Calculations on an In atom (bonded to 5 O; 2.44 Å from the defect) at interstitial H (charge -1; as a hydroxyl; nearest metals Ga at 2.3 Å, In at 2.4 Å, In at 2.4 Å, Zn at 2.5 Å and Ga at 2.5 Å) in amorphous In-Ga-Zn-O (In:Ga:Zn = 2:2:1) with DFT-r2SCAN (remark: not checked against measurements; a learned potential made the glass; it may ionize in a larger cell; metals trap two of the electrons, and in HSE06 such forms are almost never as stable as charge +1; without the cell's charged background, about 0.2 eV higher per unit of positive charge; with the core hole its sign may differ) yield an initial-state In 1s binding energy relative to the average for indium in the defect-free film of -0.33 eV and a defect-induced initial-state shift in the In 1s binding energy of the same atom of -0.04 eV. Calculations on an In atom (bonded to 5 O; 2.98 Å from the defect) at interstitial H (charge -1; as a hydroxyl; nearest metals Zn at 2.0 Å, In at 2.4 Å, In at 2.7 Å, In at 2.7 Å and In at 3.0 Å) in a-In-Zn-O (cation ratio In:Zn = 1:1) with DFT-r2SCAN (remark: not checked against measurements; a learned potential made the glass; metals trap two of the electrons, and in HSE06 such forms are almost never as stable as charge +1; without the cell's charged background, about 0.2 eV higher per unit of positive charge; with the core hole its sign may differ) yield an initial-state In 1s binding energy relative to the average for indium in the defect-free film of 0.29 eV and a defect-induced initial-state shift in the In 1s binding energy of the same atom of -0.01 eV. With DFT-r2SCAN, we obtain for an In atom (bonded to 5 O and 1 H; to 6 O without the defect; 1.96 Å from the defect) at an O vacancy holding two H (charge +2; as one H on metal and a hydroxyl; the missing O was bonded to 2 In and 1 Zn; nearest metals In at 2.1 Å, Zn at 2.1 Å, In at 2.2 Å, Ga at 2.9 Å and Zn at 3.4 Å) in InGaZnO4 (amorphous, quench rate = 3 K/ps) (remark: not checked against measurements; a learned potential made the glass; without the cell's charged background, about 0.2 eV higher per unit of positive charge; with the core hole its sign may differ) an initial-state In 1s binding energy relative to the average for indium in the defect-free film of 0.65 eV and a defect-induced initial-state shift in the In 1s binding energy of the same atom of 0.56 eV. With DFT-r2SCAN, we obtain for an In atom (bonded to 5 O; to 6 O without the defect; 2.25 Å from the defect) at an O vacancy (charge 0; the missing O was bonded to 2 In and 1 Ga; nearest metals In at 1.8 Å, In at 2.3 Å, Ga at 2.6 Å, Ga at 3.0 Å and Ga at 3.3 Å) in amorphous In-Ga-Zn-O (In:Ga:Zn = 3:2:1) (remark: not checked against measurements; a learned potential made the glass; it may ionize in a larger cell; with the core hole its sign may differ) an initial-state In 1s binding energy relative to the average for indium in the defect-free film of 0.40 eV and a defect-induced initial-state shift in the In 1s binding energy of the same atom of 0.40 eV. Calculations on an In atom (bonded to 5 O; to 6 O without the defect; 2.56 Å from the defect) at an O vacancy holding two H (charge +2; as one H on metal and a hydroxyl; the missing O was bonded to 1 In, 1 Ga and 1 Zn; nearest metals Zn at 1.7 Å, Ga at 2.0 Å, In at 2.8 Å, Zn at 3.3 Å and Zn at 3.3 Å) in amorphous In-Ga-Zn-O (In:Ga:Zn = 5:1:6) with DFT-r2SCAN (remark: not checked against measurements; a learned potential made the glass; without the cell's charged background, about 0.2 eV higher per unit of positive charge; with the core hole its sign may differ) yield an initial-state In 1s binding energy relative to the average for indium in the defect-free film of 0.15 eV and a defect-induced initial-state shift in the In 1s binding energy of the same atom of 0.14 eV. Calculations on an In atom (bonded to 5 O; to 6 O without the defect; 2.15 Å from the defect) at an O vacancy (charge 0; the missing O was bonded to 2 In, 1 Ga and 1 Zn; nearest metals Ga at 1.8 Å, In at 2.1 Å, In at 2.1 Å, Zn at 2.5 Å and Ga at 3.5 Å) in amorphous In-Ga-Zn-O (In:Ga:Zn = 5:1:3) with DFT-r2SCAN (remark: not checked against measurements; a learned potential made the glass; with the core hole its sign may differ) yield an initial-state In 1s binding energy relative to the average for indium in the defect-free film of 0.12 eV and a defect-induced initial-state shift in the In 1s binding energy of the same atom of 0.21 eV. Calculations on an In atom (bonded to 6 O; 2.85 Å from the defect) at interstitial H (charge -1; as a hydroxyl; nearest metals In at 2.3 Å, In at 2.6 Å, In at 2.7 Å, In at 2.8 Å and In at 3.0 Å) in In2O3 (amorphous) with DFT-r2SCAN (remark: not checked against measurements; a learned potential made the glass; it may ionize in a larger cell; metals trap two of the electrons, and in HSE06 such forms are almost never as stable as charge +1; includes a lasting rearrangement of the glass; without the cell's charged background, about 0.2 eV higher per unit of positive charge; with the core hole its sign may differ) yield an initial-state In 1s binding energy relative to the average for indium in the defect-free film of -0.05 eV and a defect-induced initial-state shift in the In 1s binding energy of the same atom of 0.08 eV. Calculations on an In atom (bonded to 6 O; 3.57 Å from the defect) at interstitial H (charge -1; as H on metal; nearest metals In at 1.8 Å, Zn at 2.3 Å, In at 2.8 Å, Zn at 3.0 Å and Zn at 3.1 Å) in amorphous In-Ga-Zn-O (In:Ga:Zn = 4:2:3) with DFT-r2SCAN (remark: not checked against measurements; a learned potential made the glass; usually not the lowest form at this charge; without the cell's charged background, about 0.2 eV higher per unit of positive charge; with the core hole its sign may differ) yield an initial-state In 1s binding energy relative to the average for indium in the defect-free film of -0.48 eV and a defect-induced initial-state shift in the In 1s binding energy of the same atom of -0.20 eV. With DFT-r2SCAN, we obtain for an In atom (with a share of the trapped electrons; neighbours O at 2.11, 2.15, 2.17 and 2.31 Å; nearest metal In at 2.97 Å; 2.84 Å from the defect) at interstitial H (charge -1; as a hydroxyl; nearest metals In at 2.4 Å, Zn at 2.6 Å, In at 2.8 Å, In at 2.8 Å and In at 3.1 Å) in amorphous In-Ga-Zn-O (In:Ga:Zn = 4:1:1) (remark: not checked against measurements; a learned potential made the glass; metals trap two of the electrons, and in HSE06 such forms are almost never as stable as charge +1; includes a lasting rearrangement of the glass; without the cell's charged background, about 0.2 eV higher per unit of positive charge; with the core hole its sign may differ) an initial-state In 1s binding energy relative to the average for indium in the defect-free film of 0.12 eV and a defect-induced initial-state shift in the In 1s binding energy of the same atom of 0.02 eV. Calculations on an In atom (bonded to 5 O; to 6 O without the defect; 2.64 Å from the defect) at an O vacancy (charge 0; the missing O was bonded to 3 In and 1 Ga; nearest metals In at 2.1 Å, In at 2.1 Å, Ga at 2.2 Å, In at 2.4 Å and In at 2.6 Å) in amorphous In-Ga-Zn-O (In:Ga:Zn = 3:1:1) with DFT-r2SCAN (remark: not checked against measurements; a learned potential made the glass; it may ionize in a larger cell; with the core hole its sign may differ) yield an initial-state In 1s binding energy relative to the average for indium in the defect-free film of 0.56 eV and a defect-induced initial-state shift in the In 1s binding energy of the same atom of 0.38 eV. With DFT-r2SCAN, we obtain for an In atom (bonded to 6 O; 3.75 Å from the defect) at interstitial H (charge -1; as a hydroxyl; nearest metals Ga at 2.4 Å, In at 2.7 Å, In at 2.9 Å, Zn at 2.9 Å and In at 3.1 Å) in amorphous In-Ga-Zn-O (In:Ga:Zn = 2:1:1) (remark: not checked against measurements; a learned potential made the glass; the structure isn't a minimum in HSE06; it may ionize in a larger cell; metals trap two of the electrons, and in HSE06 such forms are almost never as stable as charge +1; includes a lasting rearrangement of the glass; without the cell's charged background, about 0.2 eV higher per unit of positive charge; with the core hole its sign may differ) an initial-state In 1s binding energy relative to the average for indium in the defect-free film of -0.34 eV and a defect-induced initial-state shift in the In 1s binding energy of the same atom of -0.39 eV. Calculations on an In atom (bonded to 5 O; 3.92 Å from the defect) at interstitial H (charge +1; as a hydroxyl; nearest metals Ga at 2.4 Å, Ga at 2.5 Å, Ga at 2.6 Å, Ga at 2.6 Å and In at 2.7 Å) in amorphous In-Ga-Zn-O (In:Ga:Zn = 1:4:1) with DFT-r2SCAN (remark: not checked against measurements; a learned potential made the glass; without the cell's charged background, about 0.2 eV higher per unit of positive charge; with the core hole its sign may differ) yield an initial-state In 1s binding energy relative to the average for indium in the defect-free film of 0.34 eV and a defect-induced initial-state shift in the In 1s binding energy of the same atom of 0.02 eV. Calculations on an In atom (bonded to 5 O; to 6 O without the defect; 3.15 Å from the defect) at interstitial H (charge -1; as H on metal; nearest metals In at 1.8 Å, In at 2.1 Å, In at 2.9 Å, In at 2.9 Å and In at 3.2 Å) in amorphous In-Ga-Zn-O (In:Ga:Zn = 10:1:1) with DFT-r2SCAN (remark: not checked against measurements; a learned potential made the glass; usually not the lowest form at this charge; without the cell's charged background, about 0.2 eV higher per unit of positive charge; with the core hole its sign may differ) yield an initial-state In 1s binding energy relative to the average for indium in the defect-free film of 0.15 eV and a defect-induced initial-state shift in the In 1s binding energy of the same atom of 0.37 eV. With DFT-r2SCAN, we obtain for an In atom (bonded to 5 O; to 6 O without the defect; 2.29 Å from the defect) at an O vacancy holding one H (charge +1; as H on metal; the missing O was bonded to 3 In; nearest metals In at 2.0 Å, In at 2.3 Å, In at 2.5 Å, Zn at 3.6 Å and In at 3.7 Å) in amorphous In-Ga-Zn-O (In:Ga:Zn = 3:1:2) (remark: not checked against measurements; a learned potential made the glass; without the cell's charged background, about 0.2 eV higher per unit of positive charge; with the core hole its sign may differ) an initial-state In 1s binding energy relative to the average for indium in the defect-free film of -0.45 eV and a defect-induced initial-state shift in the In 1s binding energy of the same atom of 0.21 eV. With DFT-r2SCAN, we obtain for an In atom (bonded to 4 O and 1 H; to 5 O without the defect; 1.83 Å from the defect) at an O vacancy holding two H (charge 0; as two H on metals; the missing O was bonded to 1 In, 1 Ga and 1 Zn; nearest metals Ga at 2.2 Å, Zn at 2.2 Å, In at 2.3 Å, Zn at 3.3 Å and Zn at 3.5 Å) in amorphous In-Ga-Zn-O (In:Ga:Zn = 1:3:6) (remark: not checked against measurements; a learned potential made the glass; with the core hole its sign may differ) an initial-state In 1s binding energy relative to the average for indium in the defect-free film of -0.01 eV and a defect-induced initial-state shift in the In 1s binding energy of the same atom of 0.08 eV. Calculations on an In atom (bonded to 5 O; 3.53 Å from the defect) at an O vacancy (charge +2; the missing O was bonded to 4 Ga; nearest metals Ga at 2.2 Å, Ga at 2.2 Å, Ga at 2.5 Å, Ga at 2.7 Å and Ga at 3.5 Å) in a-In-Ga-O (cation ratio In:Ga = 1:5) with DFT-r2SCAN (remark: not checked against measurements; a learned potential made the glass; without the cell's charged background, about 0.2 eV higher per unit of positive charge; with the core hole its sign may differ) yield an initial-state In 1s binding energy relative to the average for indium in the defect-free film of -0.19 eV and a defect-induced initial-state shift in the In 1s binding energy of the same atom of 0.08 eV. Calculations on an In atom (bonded to 6 O; 3.79 Å from the defect) at an O vacancy holding two H (charge +2; as one H on metal and a hydroxyl; the missing O was bonded to 2 In and 1 Ga; nearest metals Ga at 1.9 Å, In at 2.3 Å, In at 2.3 Å, Ga at 3.6 Å and In at 3.7 Å) in a-In-Ga-O (cation ratio In:Ga = 1:1) with DFT-r2SCAN (remark: not checked against measurements; a learned potential made the glass; without the cell's charged background, about 0.2 eV higher per unit of positive charge; with the core hole its sign may differ) yield an initial-state In 1s binding energy relative to the average for indium in the defect-free film of 0.66 eV and a defect-induced initial-state shift in the In 1s binding energy of the same atom of 0.10 eV. Calculations on an In atom (bonded to 6 O; to 5 O without the defect; 2.48 Å from the defect) at interstitial H (charge -1; as a hydroxyl; nearest metals Zn at 2.2 Å, Zn at 2.3 Å, In at 2.5 Å, In at 2.6 Å and In at 2.6 Å) in a-In-Zn-O (cation ratio In:Zn = 1:3) with DFT-r2SCAN (remark: not checked against measurements; a learned potential made the glass; it may ionize in a larger cell; metals trap two of the electrons, and in HSE06 such forms are almost never as stable as charge +1; includes a lasting rearrangement of the glass; without the cell's charged background, about 0.2 eV higher per unit of positive charge; with the core hole its sign may differ) yield an initial-state In 1s binding energy relative to the average for indium in the defect-free film of 0.09 eV and a defect-induced initial-state shift in the In 1s binding energy of the same atom of -0.20 eV. Calculations on an In atom (bonded to 6 O; 2.87 Å from the defect) at interstitial H (charge +1; as a hydroxyl; nearest metals In at 2.5 Å, Ga at 2.7 Å, In at 2.7 Å, In at 2.9 Å and Ga at 2.9 Å) in amorphous In-Ga-Zn-O (In:Ga:Zn = 2:1:2) with DFT-r2SCAN (remark: not checked against measurements; a learned potential made the glass; without the cell's charged background, about 0.2 eV higher per unit of positive charge; with the core hole its sign may differ) yield an initial-state In 1s binding energy relative to the average for indium in the defect-free film of 0.21 eV and a defect-induced initial-state shift in the In 1s binding energy of the same atom of 0.23 eV.